Simulation summary

compound & space group & functional & cell volume per atom [Å3/atom] \\
\hline
Zr$_{2}$VCo$_{2}$Cu & C2/m & HSE12s & 14.5 \\
ordered Sn$_{2.5}$Si$_{0.5}$N$_{4}$ & R-3m & DFT-r2SCAN & 12.3 \\